DFT results

| compound | space group | functional | lattice constant a [Å] | lattice parameter b [Å] | lattice parameter c [Å] | calculated density [g/cc] | mean distance to the closest neighbouring atom [Å] | minimum distance from Cu to its nearest neighbors [Å] |
|---|---|---|---|---|---|---|---|---|
| orthorhombic RuNiCu | Imm2 | DFT-r2SCAN | 2.528 | 3.637 | 7.799 | 10.34 | 2.528 | 2.528 |